First-principles data

When AlN(0001) with F:Al(top) = 3:4 after 2.0 HF per nm² have adsorbed (in-plane supercell area: 1.00 nm2) is calculated with r2SCAN+rVV10 (remark: a rebuilt layer, which a real surface needn't reach; from a provisional projection; the polar slab has an unscreened field), the mean ICOHP for H-N pairs where the added H binds to 1 N is -8.87 eV and the average H–N ICOBI of added H atoms coordinated to 1 N is 0.83.